Computed values

TaPd2 in Immm, averaged over orientations, single crystal with fully diffuse surfaces | RPBE + a Boltzmann size-effect model (remark: not checked against measurements; its bulk resistivity comes from a calculation that missed its lab check) | ρ(295 K) of a square wire, w = h = 5 nm: 46.2 uOhm cm | ρ(295 K) of a square wire, w = h = 10 nm: 32.7 uOhm cm | ρ(295 K) of a square wire, w = h = 20 nm: 25.7 uOhm cm | ρ(295 K) of a square wire, w = h = 50 nm: 21.6 uOhm cm
ZrSi2 in Cmcm, (101) top surface, current along [10-1], single crystal with fully diffuse surfaces | r²SCAN + a Boltzmann size-effect model (remark: not checked against measurements; its bulk resistivity comes from a calculation that missed its lab check) | ρ(295 K) of a square wire, w = h = 5 nm: 39.8 uOhm cm | ρ(295 K) of a square wire, w = h = 10 nm: 26.6 uOhm cm | ρ(295 K) of a square wire, w = h = 20 nm: 19.8 uOhm cm
LiAg2Al in Fm-3m, averaged over orientations, single crystal with fully diffuse surfaces | PBEsol + a Boltzmann size-effect model (remark: not checked against measurements; its bulk resistivity comes from a calculation that missed its lab check) | ρ(295 K) of a square wire, w = h = 5 nm: 21.3 uOhm cm | ρ(295 K) of a square wire, w = h = 10 nm: 13.0 uOhm cm | ρ(295 K) of a square wire, w = h = 20 nm: 8.70 uOhm cm | ρ(295 K) of a square wire, w = h = 50 nm: 6.14 uOhm cm
LuGe2 in Cmcm, (010) top surface, current in that plane and perpendicular to [001], single crystal with fully diffuse surfaces | r²SCAN + a Boltzmann size-effect model (remark: not checked against measurements; its bulk resistivity comes from a calculation that missed its lab check) | ρ(295 K) of a square wire, w = h = 5 nm: 47.9 uOhm cm | ρ(295 K) of a square wire, w = h = 10 nm: 34.2 uOhm cm | ρ(295 K) of a square wire, w = h = 20 nm: 27.7 uOhm cm
β-ZrSi in Cmcm, (010) top surface, current in that plane and perpendicular to [001], single crystal with fully diffuse surfaces | r²SCAN + a Boltzmann size-effect model (remark: not checked against measurements; its bulk resistivity comes from a calculation that missed its lab check) | ρ(295 K) of a square wire, w = h = 5 nm: 74.1 uOhm cm | ρ(295 K) of a square wire, w = h = 10 nm: 44.2 uOhm cm | ρ(295 K) of a square wire, w = h = 20 nm: 28.9 uOhm cm
breithauptite (NiSb) in P63/mmc, averaged over orientations, single crystal with fully diffuse surfaces | r²SCAN + a Boltzmann size-effect model (remark: not checked against measurements; its bulk resistivity comes from a calculation that missed its lab check) | ρ(295 K) of a square wire, w = h = 5 nm: 28.4 uOhm cm | ρ(295 K) of a square wire, w = h = 10 nm: 18.2 uOhm cm | ρ(295 K) of a square wire, w = h = 20 nm: 13.1 uOhm cm | ρ(295 K) of a square wire, w = h = 50 nm: 10.1 uOhm cm
CaNi2Si2 in I4/mmm, (101) top surface, current in that plane and perpendicular to [010], single crystal with fully diffuse surfaces | r²SCAN + a Boltzmann size-effect model (remark: not checked against measurements; its bulk resistivity comes from a calculation that missed its lab check) | ρ(295 K) of a square wire, w = h = 5 nm: 32.0 uOhm cm | ρ(295 K) of a square wire, w = h = 10 nm: 21.6 uOhm cm | ρ(295 K) of a square wire, w = h = 20 nm: 16.6 uOhm cm
β-LiPb, (001) top surface, current along [100], single crystal with fully diffuse surfaces | PBEsol + a Boltzmann size-effect model (remark: not checked against measurements; its bulk resistivity comes from a calculation that missed its lab check; the phonons aren't converged; the lattice has imaginary phonons at 295 K in one or more functionals) | ρ(295 K) of a square wire, w = h = 5 nm: 20.7 uOhm cm | ρ(295 K) of a square wire, w = h = 10 nm: 16.6 uOhm cm | ρ(295 K) of a square wire, w = h = 20 nm: 14.6 uOhm cm
ScCu2 in I4/mmm, (100) top surface, current along [010], single crystal with fully diffuse surfaces | r²SCAN + a Boltzmann size-effect model (remark: not checked against measurements; its bulk resistivity comes from a calculation that missed its lab check) | ρ(295 K) of a square wire, w = h = 5 nm: 30.1 uOhm cm | ρ(295 K) of a square wire, w = h = 10 nm: 21.0 uOhm cm | ρ(295 K) of a square wire, w = h = 20 nm: 16.3 uOhm cm
TiAl3-type HfGa3, (110) top surface, current in that plane and perpendicular to [1-11], single crystal with fully diffuse surfaces | r²SCAN + a Boltzmann size-effect model (remark: not checked against measurements; its bulk resistivity comes from a calculation that missed its lab check) | ρ(295 K) of a square wire, w = h = 5 nm: 38.3 uOhm cm | ρ(295 K) of a square wire, w = h = 10 nm: 24.7 uOhm cm | ρ(295 K) of a square wire, w = h = 20 nm: 17.8 uOhm cm
LiCu2Si in Fm-3m, (001) top surface, current along [110], single crystal with fully diffuse surfaces | r²SCAN + a Boltzmann size-effect model (remark: not checked against measurements; its bulk resistivity comes from a calculation that missed its lab check) | ρ(295 K) of a square wire, w = h = 5 nm: 24.3 uOhm cm | ρ(295 K) of a square wire, w = h = 10 nm: 14.8 uOhm cm | ρ(295 K) of a square wire, w = h = 20 nm: 9.87 uOhm cm
purple plague (AuAl2), (001) top surface, current along [110], single crystal with fully diffuse surfaces | r²SCAN + a Boltzmann size-effect model (remark: not checked against measurements; its bulk resistivity comes from a calculation that missed its lab check) | ρ(295 K) of a square wire, w = h = 5 nm: 28.2 uOhm cm | ρ(295 K) of a square wire, w = h = 10 nm: 16.8 uOhm cm | ρ(295 K) of a square wire, w = h = 20 nm: 11.1 uOhm cm
V2B3 in Cmcm, (001) top surface, current in that plane and perpendicular to [100], single crystal with fully diffuse surfaces | r²SCAN + a Boltzmann size-effect model (remark: not checked against measurements; its bulk resistivity comes from a calculation that missed its lab check) | ρ(295 K) of a square wire, w = h = 5 nm: 42.7 uOhm cm | ρ(295 K) of a square wire, w = h = 10 nm: 29.6 uOhm cm | ρ(295 K) of a square wire, w = h = 20 nm: 22.9 uOhm cm
Laves phase Mg2Cu3Si, (11-20) top surface, current along [0001], single crystal with fully diffuse surfaces | r²SCAN + a Boltzmann size-effect model (remark: not checked against measurements; its bulk resistivity comes from a calculation that missed its lab check) | ρ(295 K) of a square wire, w = h = 5 nm: 16.9 uOhm cm | ρ(295 K) of a square wire, w = h = 10 nm: 10.7 uOhm cm | ρ(295 K) of a square wire, w = h = 20 nm: 7.52 uOhm cm
LaPd in Cmcm, (100) top surface, current in that plane and perpendicular to [001], single crystal with fully diffuse surfaces | r²SCAN + a Boltzmann size-effect model (remark: not checked against measurements; its bulk resistivity comes from a calculation that missed its lab check) | ρ(295 K) of a square wire, w = h = 5 nm: 69.2 uOhm cm | ρ(295 K) of a square wire, w = h = 10 nm: 48.5 uOhm cm | ρ(295 K) of a square wire, w = h = 20 nm: 38.8 uOhm cm
fcc Ca in Fm-3m, averaged over orientations, single crystal with fully diffuse surfaces | RPBE + a Boltzmann size-effect model (remark: not checked against measurements) | ρ(295 K) of a square wire, w = h = 5 nm: 30.7 uOhm cm | ρ(295 K) of a square wire, w = h = 10 nm: 18.7 uOhm cm | ρ(295 K) of a square wire, w = h = 20 nm: 12.6 uOhm cm | ρ(295 K) of a square wire, w = h = 50 nm: 8.83 uOhm cm